Simulation summary

## Os in #194, iron on an osmium site at an I2-type (0001) stacking fault
DFT-r2SCAN results
magnetic moment of Fe (on the site nearest the fault plane): 2.79 μB
magnetic moment of Fe (far from the fault): 2.54 μB